[TASK] O vacancy near an interface of the ZrO2/SiO2/Si(001) stack, within amorphous SiO2, 2.7 Å from interface 3 (second SiO2/ZrO2 boundary), site bound to 1 Si + 1 Zr (remark: one site in one model; shallow levels aren't counted; includes a wider rearrangement of the stack): thermodynamically stable charge state with the Fermi level at the Si valence band maximum = 2 e, equilibrium charge state at EF = EC in Si = 0.00 e